Crystal	Symmetry	Method	Result	expt.
O₂Sn	P3̄m1	r2SCAN+rVV10	crystal density 6.34 g/cm³; formation energy with respect to competing phases 240 meV atom⁻¹; crystal binding energy relative to isolated atoms 4.77 eV per atom	O2Sn (tetragonal, P42/mnm): density = 7 g/cm³, cohesive energy = 4.77 eV per atom (atomization enthalpy at 298 K, thermochemical cycle)
Ac5GeTe4	I4/m	r2SCAN+rVV10	net spin moment 0.00 μB/atom	-